Computed values

r2SCAN ΔSCF run on amorphous InGaZnO4, O atom (neighbours Ga at 1.83 Å (which has 4 O), Zn at 1.93 Å (4 O), Zn at 1.98 Å (5 O); 3.64 Å from the defect) at an O vacancy holding one H (charge -1; as H on metal; the missing O was bonded to 1 In, 1 Ga and 1 Zn; nearest metals Ga at 1.4 Å, In at 1.7 Å, Zn at 2.2 Å, Zn at 3.3 Å and In at 3.5 Å) (remark: not checked against measurements; a learned potential made the glass; metals trap two of the electrons, and in HSE06 such forms are almost never as stable as charge +1; without the cell's charged background, about 0.2 eV higher per unit of positive charge) finished: O 1s binding energy relative to the average for oxygen in the defect-free film = -0.21 eV